Computed values

According to r2SCAN+U, SrFe3(CO3)4 [R3] has a volume of 10.9 Å³ per atom.

At the r²SCAN level, BaCd2Ge2 [I4/mmm, tetragonal] shows an elastic constant (C11) of 92.9 GPa, an elastic constant (C12) of 24.1 GPa, an elastic constant (C13) of 38.9 GPa, an elastic constant (C33) of 75.1 GPa, an elastic constant (C44) of 30.5 GPa and an elastic constant (C66) of 24.9 GPa.

According to r²SCAN, Mg23Ga6 [Fm-3m] has an electrons per atom (filled shells, Ga 4s) of 1.7, a band centre from the Fermi level (filled shells, Ga 4s) of -6.63 eV, an electrons per atom (filled shells, Ga 4p) of 3.9 and a band centre from the Fermi level (filled shells, Ga 4p) of -2.54 eV.

At the r²SCAN level, Ho2Rh3Ge5 [Ibam, orthorhombic] shows an electrons per atom (filled shells, Ge 4p) of 2.7 and a band centre from the Fermi level (filled shells, Ge 4p) of -3.77 eV.

According to r²SCAN, Pd2Au3Bi4 [C2/m] has an absorption of a small sphere in water (400 to 700 nm) of 14 μm²/μm³ and an absorption of a small sphere in water (700 to 1350 nm) of 4.4 μm²/μm³.

At the HSE06 level, (NH3OH)2SiF6·2H2O [C2/c, monoclinic] shows a calculated band gap of 8.56 eV.

According to r2SCAN+rVV10, Tl2TaCl4F2 [C2/m] has an energy of formation of -1.94 eV per atom.

At the r²SCAN level, Y6PN2S2 [C2/m, monoclinic] shows an absorption of a small sphere in water (400 to 700 nm) of 24 μm²/μm³ and an absorption of a small sphere in water (700 to 1350 nm) of 11 μm²/μm³.

At the HSE06 level, La4SnAs2Se [P2/m, monoclinic] shows a calculated band gap with spin-orbit coupling of 0.00 eV.

According to r2SCAN+U, KMoP2O7 [P21/c, monoclinic] has a field gradient Vzz (K) of -1.41 ×10²¹ V/m², a field gradient's asymmetry (K) of 0.47, a quadrupole coupling size (K) of 2.05 MHz, a highest NQR line (K) of 1.06 MHz, a field gradient Vzz (Mo) of -1.45 ×10²¹ V/m² and a field gradient's asymmetry (Mo) of 1.

According to r²SCAN, Ni5CuZn4 [P4/mmm, tetragonal] has an interband ε2 (0.5 eV) of 48, an interband ε2 (0.75 eV) of 37, an interband ε2 (1 eV) of 33, an interband ε2 (1.25 eV) of 29, an interband ε2 (1.5 eV) of 22 and an interband ε2 (2 eV) of 15.

At the r²SCAN level, BaEu2ZnO5 [Pnma] shows an electron density of states mass of 8.2 m_e, an effective density of conduction states at 300 K of 5.8e+20 per cm³, a distance to the next conduction band of its spin of 0.00 eV, a distance to the conduction bottom of the other spin of 3.25 eV, a hole mass of 2.7 m_e and a hole density of states mass of 4.6 m_e.

At the r2SCAN+rVV10 level, La6Sb3Se2S [C2/m, monoclinic] shows a plasma frequency of 3.25 eV, a rms Fermi velocity of 5.37 ×10⁵ m/s, a resistivity times mean free path of 26.0 ×10⁻¹⁶ Ω m², a lowest plasma frequency of 3.09 eV, a highest plasma frequency of 3.51 eV and a resistivity times mean free path along best axis of 22.4 ×10⁻¹⁶ Ω m².

According to r2SCAN shifted to the HSE06 gap, Rb2KYbF6 [P21/c, monoclinic] has an onset of direct absorption at 1 per μm of 9.03 eV, a calculated onset above band gap of 2.22 eV, an onset of direct absorption at 10 per μm of 10.32 eV, a direct absorption at 589 nm of 0.00 per μm and an efficiency of an ideal solar cell 0.5 μm thick by direct absorption of 0.0 %.

According to r²SCAN, LaPt4Zn [Cmmm] has an elastic constant (C11) of 261 GPa, an elastic constant (C12) of 120 GPa, an elastic constant (C13) of 126 GPa, an elastic constant (C22) of 243 GPa, an elastic constant (C23) of 114 GPa and an elastic constant (C33) of 303 GPa.

At the HSE06 level, K2Pb2Ti2O7 [P-3] shows a calculated band gap of 4.09 eV.